Computed values

| Formula | Symmetry | Functional | Result |
|---|---|---|---|
| LiPdH2 | P4/mmm, No. 123 | r²SCAN | line resistivity at 8 nm linewidth and 300 K (square cross-section, r2SCAN) 10.4 uOhm cm |
| NiCuZn | P4mm | r²SCAN | line resistivity at 8 nm linewidth and 300 K (square cross-section, r2SCAN) 14.2 uOhm cm |
| Pt4Be3 | P4/mmm, No. 123 | r²SCAN | line resistivity at 8 nm linewidth and 300 K (square cross-section, r2SCAN) 13.6 uOhm cm |
| LiIrBeAl | F-43m, No. 216 | r²SCAN | line resistivity at 8 nm linewidth and 300 K (square cross-section, r2SCAN) 20.6 uOhm cm |
| LiAl3 | P4/mmm, No. 123 | r²SCAN | line resistivity at 8 nm linewidth and 300 K (square cross-section, r2SCAN) 9.5 uOhm cm |
| LaSiH | Cmcm, No. 63 | r²SCAN | line resistivity at 8 nm linewidth and 300 K (square cross-section, r2SCAN) 51.8 uOhm cm |
| Li2CuP2 | I-4m2, No. 119 | r²SCAN | line resistivity at 8 nm linewidth and 300 K (square cross-section, r2SCAN) 28.8 uOhm cm; electron–phonon resistivity ρe-ph at 300 K times mass density 40.1 μΩ cm g/cm³ |
| LiRuAl2 | Fm-3m | r²SCAN | line resistivity at 8 nm linewidth and 300 K (square cross-section, r2SCAN) 23.5 uOhm cm |
| rocksalt YP | - | r²SCAN | line resistivity at 8 nm linewidth and 300 K (square cross-section, r2SCAN) 132.0 uOhm cm |
| KIr2As2 | I4/mmm | r²SCAN | line resistivity at 8 nm linewidth and 300 K (square cross-section, r2SCAN) 44.4 uOhm cm |
| CaNbB4 | P6/mmm, No. 191 | r²SCAN | line resistivity at 8 nm linewidth and 300 K (square cross-section, r2SCAN) 28.2 uOhm cm |
| Cu2Al3 | P-3m1, No. 164 | r²SCAN | line resistivity at 8 nm linewidth and 300 K (square cross-section, r2SCAN) 24.2 uOhm cm |
| SrMg2Ag2 | I4/mmm | r²SCAN | line resistivity at 8 nm linewidth and 300 K (square cross-section, r2SCAN) 19.7 uOhm cm |
| LiPd2Zn | Fm-3m | r²SCAN | line resistivity at 8 nm linewidth and 300 K (square cross-section, r2SCAN) 26.4 uOhm cm |
| LuPaPt4 | I4mm, No. 107 | r²SCAN | line resistivity at 8 nm linewidth and 300 K (square cross-section, r2SCAN) 20.4 uOhm cm |
| ZrGa3 | Pm-3m, No. 221 | r²SCAN | line resistivity at 8 nm linewidth and 300 K (square cross-section, r2SCAN) 23.7 uOhm cm |